Computed values

Crystal; Space group; Case; Theory; Remark; Result; measured
MgB2GeO6; R-3; +4.5% shear strain between [1-100] and [0001]; TPSS; -; "directionally averaged hole effective mass (harmonic mean) 1.506 m_e; E(ε) − E(0) 3.994 meV atom⁻¹; τ 3.180 GPa"; -
Ti₄Sn₃SrO₁₂; Amm2; at 16 GPa; DFT (r2SCAN); -; directionally averaged hole effective mass (harmonic mean) 0.553 m_e; -
CsCl-type TlBr; Pm-3m; -; WC; -; directionally averaged hole effective mass (harmonic mean) 0.397 m_e; hole mass = 0.7 m_e (cubic, polaron)
SrGeN2O8; C2/m; -; SOGGA11; doubtful; directionally averaged hole effective mass (harmonic mean) 2.153 m_e; -
CdZnGeSe4; I-4; -; TPSS; doubtful; directionally averaged hole effective mass (harmonic mean) 0.323 m_e; -
B-tantalum pentoxide; C2/c; +2% biaxial strain in the (100) plane, other dimensions held; DFT (PBEsol); doubtful; directionally averaged hole effective mass (harmonic mean) 4.101 m_e; -
Mn2GeBr6; P-31m; -; TASK; -; "directionally averaged hole effective mass (harmonic mean) 1.163 m_e; highest spin moment of any atom 4.542 Bohr magnetons"; -
ZnLiNaO₂; P3m1; -1.2% uniaxial strain along [0001]; TASK; -; directionally averaged hole effective mass (harmonic mean) 1.435 m_e; -
zinc aluminate spinel; Fd3̄m; +1.5% shear strain between [001] and [110]; DFT (r2SCAN); doubtful; directionally averaged hole effective mass (harmonic mean) 0.985 m_e; -
boron phosphide (BP); P6₃/mmc; +0.75% biaxial strain in the (0001) plane; DFT (r2SCAN); -; directionally averaged hole effective mass (harmonic mean) 0.378 m_e; -
Cd₂Li₂TlRbTe₄; C222; -; TASK; doubtful; directionally averaged hole effective mass (harmonic mean) 0.564 m_e; -
Zn₂Hg₂CdS₅; C222₁; on the lattice of MgHg2Zn2S5; DFT (PBEsol); -; directionally averaged hole effective mass (harmonic mean) 0.207 m_e; -